crystal, symmetry, functional, result
Y2In2Al, C2/m, DFT-r2SCAN, "lightness in the CIE L*a*b* color space 76; CIELAB a* (+ red, − green) 0.00; b* coordinate in CIELAB colour space 1; chroma in the CIE L*a*b* colour space 1"
Rb2NiPd3F12, "C2, No. 5", r2SCAN+U shifted to the HSE06 gap, calculated excess of the optical onset over the energy gap 0.12 eV; photon energy hν at the 10 per micron onset of direct absorption 2.96 eV; α at 589 nm (direct transitions only) 0.00 per μm; maximum theoretical PV efficiency for a 0.5-micrometer-thick absorber (direct absorption only) 10.1 %
Rb2Tl2Te2S, C2/m, r2SCAN+rVV10, occupied Te 5s band centre relative to EF -10.77 eV; electron occupation of the 5p subshell per tellurium atom 4.6; occupied Te 5p band centre relative to EF -2.00 eV; electron occupation of the 3p subshell per sulfur atom 4.9; occupied S 3p band centre relative to EF -2.21 eV
Ti6ZnGa2, "C2/m, No. 12", DFT-r2SCAN, N(EF) 0.73 per eV per atom
elpasolite Cs2KYbF6, -, DFT-r2SCAN, dE_g/dP 0.4 meV/GPa; calculated band gap volume deformation potential -0.02 eV; calculated slope of the minimum direct gap vs. ln(V/V0) -0.07 eV; log-log slope of magnetic moment versus volume -0.01; K 35.3 GPa
beta-tantalum oxynitride, -, DFT-r2SCAN, electron density-of-states effective mass 0.94 mₑ; effective DOS Nc (T = 300 K) 2.3e+19 cm^-3; energy difference between the first and second conduction bands 0.45 eV; valence-band hole effective mass 1.5 mₑ; mh* (DOS) 3.6 mₑ; effective density of states in the valence band at 300 K 1.7e+20 cm^-3
Sr5Ag4Zn, P4/mmm, DFT-r2SCAN, Im ε_inter at ħω = 3 eV 6.1; Im ε_inter at ħω = 5 eV 3.6
C8H16Au2N8Zn, C2/m, r2SCAN+rVV10, mean Bader charge on zinc atoms 1.29 e; mean Bader charge on gold atoms 0.29 e; mean Bader charge on carbon atoms 0.59 e; mean Bader charge on nitrogen atoms -1.27 e; mean Bader charge on hydrogen atoms 0.22 e